DFT results

Within GGA-PBEsol, BeZn4S5 [#119] is found to have a computed band gap of 2.5 eV.
NaCl-type CeN was studied in optPBE-vdW, where its density of states within about 0.2 eV of the Fermi energy equals 1.504 states/eV per atom and its Fermi-surface average of vF equals 1.808 10⁵ m/s.
Within rVV10, InSbTe2S [#8] (remark: doubtful: the cell and its end members may not have kept one structure) is found to have a ΔH_mix relative to InSbS3 (P3m1) and InSbTe3 (P3m1) of 34.8 meV per atom.
A neutral Mg-on-Sr antisite in Sr3MgP [#221] (40-atom cell, from the pure elements) was studied in r²SCAN, where its E_f equals 1.3 eV.
Within PBEsol+DMFT, a neutral Mn vacancy in MnCr2Se4 [P-1] (28-atom cell) is found to have a largest lasting magnetic moment of any d shell in the paramagnetic regime of 4.443 μ_B and an instantaneous d-shell moment (maximum over sites) of 4.515 μ_B.
Within DFT-LDA, the (010) surface of BaTa2O6 [C2/m] (7.8 Å film) (remark: doubtful: it includes the strain energy of another functional's geometry) is found to have a surface energy σ of 0.9 J m⁻².
A neutral missing Te atom in Na6OTe2 [#164] (27-atom cell, from the pure elements) was studied in AM05 (remark: doubtful: it includes the strain energy of another functional's geometry), where its E_f equals 3.5 eV.
Ag3PtAu4Al8 [#1] was studied in HSE, where its computed band gap equals 0.0 eV.
Within GGA-PBEsol, Sr2AuCu [#11] (remark: without LO-TO splitting) is found to have an ω_max(Γ) of 142 1/cm.
Y7Pd2Se2 [#44] was studied in rev-vdW-DF2, where its density of states within about 0.4 eV of the Fermi energy equals 0.915 states/eV per atom.
Ga substituting for Si in Cu2ZnSiS2Se2 [Fmm2] (1 in 4) was studied in HSE, where its computed widest gap in the density of states around EF equals 1.865 eV and its computed energy of the lowest unoccupied state relative to the highest occupied state equals 0.000 eV.
The (001) surface of In2BiTe [Cmcm] (12.4 Å film) was studied in SG4 (remark: doubtful: it includes the strain energy of another functional's geometry), where its surface energy σ equals 0.2 J m⁻².
InGa2Al2P5 [#8] was studied in HSE, where its formation energy from the elements equals -0.6 eV atom⁻¹.
Mn substituting for Ti in TiRu3RhAl3 [P4mm] (1 in 4) was studied in GGA-PBEsol, where its ΔE_sub equals 1.8 eV.
A neutral missing Ge atom (site 9 of 9) in ordered Sn0.4375Ge0.5625 [#156] (48-atom cell) was studied in r²SCAN (remark: doubtful: the moment doesn't fit the electron count, so bands are partly filled on this k-mesh), where its total spin moment per cell equals 0.667 μ_B and its largest on-site spin moment equals 0.096 μ_B.
Within v2-sregTM, TiPt8 [#139] is found to have a density of states within about 0.2 eV of the Fermi energy of 0.915 states/eV per atom.
A neutral Ti vacancy (6-fold site) in Ti3C2As [P63/mmc] (48-atom cell, from the pure elements) was studied in r²SCAN, where its E_f equals 7.2 eV.
Within r2SCAN+SOC, the TaW6(101) surface [#139] (9.4 Å film) is found to have a density of states within about 0.2 eV of the Fermi energy of 0.744 states/eV per atom.
Within HSE, a sheet of SnGeO3 [#14] (1 layer) is found to have a computed Eg^dir of 3.395 eV and a harmonic average of the effective mass of holes over crystal directions of 0.936 m0.
The (001) surface of Pt4NiCu4 [I4/mmm] (5.5 Å film) was studied in GGA-PBEsol, where its work function equals 5.3 eV.
Within DFT-LDA, Nb3Ru [#63] (remark: doubtful: it includes the strain energy of another functional's geometry) is found to have a formation energy from the elements of -0.2 eV atom⁻¹.
Within SevenNet-0 (machine-learned potential), C substituting for P in Ti2PBi [P63/mmc] (1 in 8) is found to have a ΔE_sub of 0.6 eV.
MnRe3Al2 [#38] was studied in MACE-MPA-0 (machine-learned potential), where its formation energy from the elements equals -0.3 eV atom⁻¹.
InAlGa3Sb5 [#8] was studied in HSE, where its average electron effective mass equals 0.04 m0.
Within SOGGA, a Mn-on-Ge substitution in L12 Fe3Ge (1 in 8) (remark: doubtful: it includes the strain energy of another functional's geometry) is found to have a ΔE_sub of 1.7 eV.
Al5In2GaSb4As4 [#1] was studied in r²SCAN, where its formation energy from the elements equals -0.2 eV atom⁻¹.
A neutral interstitial C atom in SrHgSn [#36] (24-atom cell) was studied in GGA-PBEsol (remark: doubtful: the cells may differ in a second way, such as a distortion that only some of them made, so their differences needn't come from the stated change), where its density of states within about 0.4 eV of the Fermi energy equals 0.343 states/eV per atom.
Within optPBE-vdW, Cd5HgS3Te3 [#8] (remark: doubtful: it includes the strain energy of another functional's geometry) is found to have a formation energy from the elements of -0.5 eV atom⁻¹.
Within HSE, ordered Si0.5Ge0.5C [#8] is found to have a computed band gap of 2.9 eV.
A Ti-on-Hf substitution in cubic Hf3N4 [#220] (1 in 12) was studied in GGA-PBEsol, where its ΔE_sub equals 0.9 eV.
Within r2SCAN+rVV10, Al at a substitutional site in alpha-Co [#194] (1 in 36) is found to have a ΔE_sub of -0.4 eV.
CoMgIn3 [#221] was studied in rVV10, where its density of states within about 0.4 eV of the Fermi energy equals 0.521 states/eV per atom, its Hill-averaged shear modulus GH equals 15.04 GPa, its VRH-averaged elastic modulus E equals 40.81 GPa, its C11 equals 116.0 GPa, its C12 equals 13.01 GPa and its C44 equals 4.35 GPa.